Computed values

* interstitial metal atom, W, in organosilicate low-k dielectric (SiCOH) with [CH3]/[Si] = 2/3, charge +2, Fermi level at the gap centre, ⟨lowest-energy site⟩ averaged over the simulation cells: r2SCAN meta-GGA (remark: not checked against measurements; the glass is a bond-switching model) heat of solution relative to bulk W 7.36 eV, solution energy relative to an isolated W atom -0.56 eV
* NbSi2 (P6222, hexagonal), Mo_Nb: PBEsol on r2SCAN geometries (remark: not checked against measurements) Mo impurity formation energy, referenced to bulk Mo and bulk Nb 0.36 eV
* WSi2 (I4/mmm, tetragonal), bound C–vacancy pair, with the vacancy on the Si site,, C coordination: 1 Si + 4 W, vacancy E_f included, reference states: C (diamond) and pure Si: r2SCAN+rVV10 on rescaled r2SCAN geometries (remark: not checked against measurements; vacancy energies converge slowly with the cell's size in this crystal) E_sol (no ZPE) 3.81 eV
* TiSi2 (Cmcm, orthorhombic), Re_Ti, chemical potentials bounded by the elemental phases or spontaneous vacancy formation, competing compounds not considered: r2SCAN meta-GGA (remark: not checked against measurements) solution energy of Re under Ti-rich conditions, relative to bulk Re 2.15 eV, solution energy of Re under Si-rich conditions, relative to bulk Re 0.74 eV
* NiSi2 (Fm-3m, cubic), Ru_Ni, chemical potentials bounded by the elemental phases or spontaneous vacancy formation, competing compounds not considered: PBEsol on r2SCAN geometries (remark: not checked against measurements) solution energy of Ru under Ni-rich conditions, relative to bulk Ru -0.41 eV, solution energy of Ru under Si-rich conditions, relative to bulk Ru -1.77 eV
* NbAl3 (I4/mmm, tetragonal), Be_Nb: r2SCAN meta-GGA (remark: not checked against measurements) Be impurity formation energy, referenced to bulk Be and bulk Nb 3.92 eV
* HfN (Fm-3m, cubic), Cd_Hf: RPBE on r2SCAN geometries (remark: not checked against measurements) Cd impurity formation energy, referenced to bulk Cd and bulk Hf 4.29 eV
* AuAl2 (Fm-3m, cubic), Cr_Au, chemical potentials bounded by the elemental phases or spontaneous vacancy formation, competing compounds not considered: optB86b-vdW on r2SCAN geometries (remark: not checked against measurements) solution energy of Cr under Au-rich conditions, relative to bulk Cr 3.01 eV, solution energy of Cr under Al-rich conditions, relative to bulk Cr 1.69 eV
* added Ge atom in a-La2O3, charge +3, Fermi level at the gap centre, ⟨lowest-energy site⟩ averaged over the simulation cells: r2SCAN+rVV10 on r2SCAN geometries (remark: not checked against measurements; a learned potential made the glass; an electronic state is unsure; the glass settled further in some cells) heat of solution relative to bulk Ge 0.38 eV, solution energy relative to an isolated Ge atom -3.68 eV
* TiAlN2 (I41/amd, tetragonal), Ta_Ti, alloy with ordered site occupancies: PBEsol on r2SCAN geometries (remark: not checked against measurements) Ta impurity formation energy, referenced to bulk Ta and bulk Ti 1.62 eV
* IrO2 (P42/mnm, tetragonal), Fe_O, chemical potentials bounded by the elemental phases or spontaneous vacancy formation, competing compounds not considered: RPBE on r2SCAN geometries (remark: not checked against measurements) solution energy of Fe under Ir-rich conditions, relative to bulk Fe 2.96 eV, solution energy of Fe under O-rich conditions, relative to bulk Fe 3.87 eV
* MoN (Pnma, orthorhombic), S_i, lowest-energy site, S referenced to gas-phase S2: r2SCAN+rVV10 on rescaled r2SCAN geometries (remark: not checked against measurements; the defect's cell may have distorted, which slightly raises its energy; the small cell strains the interstitial, raising its energy) E_sol (no ZPE) 3.37 eV, solution energy E_sol with r²SCAN ZPE 3.42 eV
* Ta2AlC (P63/mmc, hexagonal), Nb_i: optB86b-vdW on r2SCAN geometries (remark: not checked against measurements; it pushes an atom of Al off its site) heat of solution of Nb from bulk niobium 2.77 eV
* an extra Zn atom in amorphous Ta39Al14N47, relaxed from the largest voids, mean over sites: PBEsol on r2SCAN geometries (remark: not checked against measurements; a learned potential made the glass; the glass settled further at some sites) heat of solution relative to bulk Zn 1.63 eV
* excess Ir atom dissolved in P-doped SiO2 glass with P:Si of 1:8, charge +2, Fermi level at the gap centre, ⟨lowest-energy site⟩ averaged over the simulation cells: HSE06 on r2SCAN geometries (remark: not checked against measurements; the glass is a bond-switching model) solution energy relative to an isolated Ir atom -0.43 eV
* RuSi (Pm-3m), Ni on Si's site: optB86b-vdW on r2SCAN geometries (remark: not checked against measurements; may not be converged with the cell's size) Ni impurity formation energy, referenced to bulk Ni and bulk Si 0.85 eV
* Ta5N6 (P63/mcm, hexagonal), Y_i: r2SCAN meta-GGA (remark: not checked against measurements; the ideal crystal is unstable in this method) heat of solution of Y from bulk yttrium -0.05 eV
* TiB2 (P6/mmm, hexagonal), Rh_Ti: r2SCAN meta-GGA (remark: not checked against measurements; may not be converged with the cell's size) Rh impurity formation energy, referenced to bulk Rh and bulk Ti 4.67 eV
* Ni2Si (Pnma, orthorhombic), Bi_Si, chemical potentials bounded by the elemental phases or spontaneous vacancy formation, competing compounds not considered: r2SCAN meta-GGA (remark: not checked against measurements) solution energy of Bi under Ni-rich conditions, relative to bulk Bi 2.33 eV, solution energy of Bi under Si-rich conditions, relative to bulk Bi 3.91 eV
* added Ni atom in a-HfSiO4, charge +1, Fermi level at the gap centre, ⟨lowest-energy site⟩ averaged over the simulation cells: r2SCAN meta-GGA (remark: not checked against measurements; a learned potential made the glass) heat of solution relative to bulk Ni 0.98 eV, solution energy relative to an isolated Ni atom -3.61 eV
* RuAl (Pm-3m, cubic), Ca_Al, chemical potentials bounded by the elemental phases or spontaneous vacancy formation, competing compounds not considered: r2SCAN meta-GGA (remark: not checked against measurements) solution energy of Ca under Ru-rich conditions, relative to bulk Ca 2.37 eV, solution energy of Ca under Al-rich conditions, relative to bulk Ca 3.79 eV
* HfB2 (P6/mmm, hexagonal), Al_B, chemical potentials bounded by the elemental phases or spontaneous vacancy formation, competing compounds not considered: PBEsol on r2SCAN geometries (remark: not checked against measurements; may not be converged with the cell's size) solution energy of Al under Hf-rich conditions, relative to bulk Al 2.34 eV, solution energy of Al under B-rich conditions, relative to bulk Al 3.96 eV
* amorphous La2Si2O7, one He atom, at one cell's lowest site, centred 2.72 Å from the nearest atom of the undisturbed glass, closest contact He to O 2.74 Å: PBE0-D3(BJ) on r2SCAN+rVV10 geometries (remark: not checked against measurements; a learned potential made the glass) solution energy E_sol (gas-phase reference, negative = bound) -0.02 eV
* ZrB2 (P6/mmm, hexagonal), Si_B: r2SCAN meta-GGA (remark: not checked against measurements; may not be converged with the cell's size) Si impurity formation energy, referenced to bulk Si and bulk B 2.20 eV
* Mo3Al (Pm-3n), Ag on Al's site, rich limits set by the pure elements or spontaneous vacancies, ignoring other compounds: RPBE on r2SCAN geometries (remark: not checked against measurements) solution energy of Ag under Mo-rich conditions, relative to bulk Ag 1.56 eV, solution energy of Ag under Al-rich conditions, relative to bulk Ag 2.48 eV
* TiC (Fm-3m), interstitial Na: r2SCAN meta-GGA (remark: not checked against measurements; it pushes an atom of C off its site) heat of solution of Na from bulk sodium 7.32 eV
* Ti2AlN (P63/mmc, hexagonal), Os_i: RPBE on r2SCAN geometries (remark: not checked against measurements) heat of solution of Os from bulk osmium 1.89 eV
* TaSi2 (P6222, hexagonal), Sb_Ta, chemical potentials bounded by the elemental phases or spontaneous vacancy formation, competing compounds not considered: RPBE on r2SCAN geometries (remark: not checked against measurements) solution energy of Sb under Ta-rich conditions, relative to bulk Sb 5.69 eV, solution energy of Sb under Si-rich conditions, relative to bulk Sb 4.36 eV
* added Ag atom in a-HfSiO4, in the 0 charge state, mean over the most stable site of each cell: PBEsol on r2SCAN geometries (remark: not checked against measurements; a learned potential made the glass; an electronic state is unsure) heat of solution relative to bulk Ag 2.35 eV, solution energy relative to an isolated Ag atom -0.74 eV
* Ni2Al3 (P-3m1), Br trapped at a vacancy of Al, the lowest of the inequivalent Al sites, Br next to 5 Ni and 3 Al, including the vacancy's formation, Br taken from HBr with release of H2, removed Al referred to the pure element: RPBE on rescaled r2SCAN geometries (remark: not checked against measurements) E_sol (no ZPE) 3.61 eV, solution energy E_sol with r²SCAN ZPE 3.61 eV
* an extra La atom in amorphous TaB2, relaxed from the largest voids, mean over sites: RPBE on r2SCAN geometries (remark: not checked against measurements; a learned potential made the glass) heat of solution relative to bulk La 2.62 eV
* IrSi (Pnma, orthorhombic), Zr_Si: RPBE on r2SCAN geometries (remark: not checked against measurements) Zr impurity formation energy, referenced to bulk Zr and bulk Si 0.78 eV